Calculated properties

Q: What does BLYP give for the (11-20) surface plane of scandium indium oxide ScInO3 (R3c, no. 161) (8.1 Å film)?
A: The computed band gap is 2.12 eV.

Task: estimate the DFT-HSE06 result for a film, in (11-20) orientation, of intermetallic CaMg2Bi2 (about 10 Å thick).
Answer: computed band gap 1.08 eV

Task: estimate the DFT-r2SCAN result for a neutral carbon interstitial defect (C_{i}) in zirconium titanium hydride ZrTiH4 (C2/m, no. 12) (24-atom cell, from the pure elements).
Answer: defect formation energy 1.64 eV

Task: estimate the DFT-PBEsol result for a film, in (110) orientation, of mercury sulfide HgS (about 12 Å thick).
Answer: lattice constant a 4.168 Å, lattice constant b 5.894 Å, mean distance to the nearest neighbour 2.486 Å and height between the outermost atoms 10.70 Å

Task: estimate the DFT-PBE result for CoCuGeSi(010) (Pmn21, no. 31) (5.6 Å film).
Answer: work function 4.82 eV

Q: What does DFT-PBEsol give for a sodium atom occupying a calcium lattice site (Na_{Ca}) (4-fold site) in orthorhombic Ca2Si (1 in 16)?
A: The substitution energy is 1.15 eV.

Q: What does DFT-r2SCAN give for a sheet of MoSTe (P63mc) (1 layer) (remark: doubtful)?
A: The electron affinity is 3.30 eV.

Task: estimate the PET-OMat-S (machine-learned potential) result for the (100) surface of ε-Ag3Sn (Pmmn) (4.9 Å film).
Answer: surface energy 0.54 J/m²

Task: estimate the PBE+D3 result for 2H-AlN (remark: doubtful: it includes the strain energy of another functional's geometry).
Answer: energy of formation -1.49 eV per atom
As measured, it has a formation enthalpy of -318 kJ/mol (hexagonal, 298 K).

Task: estimate the revTPSS result for the tantalum zirconium titanium silicide TaZrTi2Si4 (Pm, no. 6).
Answer: density of states within about 0.4 eV of the Fermi level 0.407 states/eV per atom

Task: estimate the SevenNet-0 (machine-learned potential) result for a neutral copper vacancy (V_{Cu}) (site 1 of 2) in copper oxide Cu2O (Cmme, no. 67) (under +2.4% of biaxial strain in the (110) plane, 24-atom cell, O-rich).
Answer: defect formation energy -0.29 eV

Task: estimate the DFT-PBE result for the (10-11) surface plane of calcium magnesium antimonide CaMg2Sb2 (P-3m1, no. 164) (17.7 Å film).
Answer: ionization potential 4.97 eV

Task: estimate the optB88-vdW result for Al5P3Sb2(11-20) (R3m, no. 160) (4.1 Å film) (remark: doubtful: it includes the strain energy of another functional's geometry).
Answer: surface energy 0.68 J/m²

Task: estimate the AM05 result for Th3Co3Sn2Pb (Amm2).
Answer: density of states within about 0.4 eV of the Fermi level 0.546 states/eV per atom

Q: What does HSE06@PBE give for Ga2Al3P3As2 (Cm, no. 8)?
A: The computed smallest direct gap is 2.465 eV.

Task: estimate the DFT-PBE result for an atomically thin sheet of Bi2Sb2SeSTe4.
Answer: mean distance to the nearest neighbour 2.932 Å, height between the outermost atoms 7.386 Å, lattice constant a 4.274 Å, lattice constant b 7.400 Å, mean distance from Se to its 3 nearest neighbours 2.879 Å and mean distance from S to its 3 nearest neighbours 2.753 Å

Task: estimate the DFT-PBEsol result for Ba3ZnP2S (P4/mmm, no. 123).
Answer: computed smallest direct gap 0.940 eV

Q: What does r2SCAN+D3(BJ) give for neutral molybdenum on the niobium site (Mo_{Nb}) in NbMoS2Se2 (P-6m2, no. 187) (24-atom cell)?
A: The mean outward shift of the defect site's first shell of neighbours is -0.034 Å and the largest shift of a host atom is 0.049 Å.

Task: estimate the DFT-PBEsol result for intermetallic PdCd3(111) (Pm-3m, no. 221) (7.2 Å film) (remark: doubtful: the k-mesh, or the interpolation on it, may be too coarse).
Answer: work function 4.42 eV

Task: estimate the DFT (LDA) result for rock-salt MgO(110) (11.9 Å film).
Answer: computed band gap 2.12 eV
Measurements on bulk MgO (Fm-3m) find a band gap of 7.6 eV.

Task: estimate the PET-OMat-S (machine-learned potential) result for intermetallic YNbPd(110) (I4mm, no. 107) (4.6 Å film).
Answer: surface energy 1.07 J/m²

Task: estimate the DFT-PBE result for ZnCd2SSe2 (Cm, no. 8).
Answer: lattice constant a 7.279 Å, lattice constant b 12.68 Å and lattice constant c 4.171 Å

Q: What does DFT-PBEsol give for a film, in (100) orientation, of thorium palladium silicide ThPd2Si2 (about 10 Å thick, with Fe for the outermost Pd) (remark: doubtful)?
A: The density of states within about 0.2 eV of the Fermi level is 0.789 states/eV per atom.

Task: estimate the vdW-DF result for the (001) surface plane of tungsten molybdenum silicide W2MoSi6 (C222, no. 21) (19.9 Å film) (remark: doubtful: it includes the strain energy of another functional's geometry).
Answer: surface energy 1.83 J/m²